Computed values

Crystal  Symmetry  Method  Heat of formation [eV atom⁻¹]  experimental value
Sn₂Rb₂S₃  I2₁3  r2SCAN+rVV10  -0.91  -
NaLiSrMgF6  Pc  r2SCAN  -3.63  -
HgV2O6  C2/m  r2SCAN  -2.05  -
BaTiV2O6  Cmc21  r2SCAN+U  -2.91  -
CrSrF₄  I4/mcm  r2SCAN+U  -3.50  -
Ga₅InN₆  P31m  HSE06  -0.44  -
Ga₃LiAs₂Se₂  P4̄m2  r2SCAN+rVV10  -0.73  -
TbNd₂Na₂Te₂Se₃  R3m  r2SCAN  -1.83  -
Cs2YBi  Cmcm  r2SCAN  -0.44  -
Cs2K4Pd3C6  P31m  r2SCAN  -0.04  -
KHg2NbMo2Te2Se4  Amm2  r2SCAN+rVV10  -0.68  -
cobalt dioxide (CoO₂)  Pnnm  r2SCAN+U  -0.89  -
Cs₄GeSe₄  P4̄3n  r2SCAN+rVV10  -1.23  -
ZrY₃O  Pm3̄m  r2SCAN  -1.16  -
gadolinium aluminum garnet (Gd₃Al₅O₁₂)  -  r2SCAN  -3.52  -
Pt₇Ni₃  C2/m  r2SCAN  -0.09  Pt0.7Ni0.3 (alloy, Fm-3m): formation enthalpy -7.238 kJ/mol (298 K, solid solution, from solid Pt and Ni)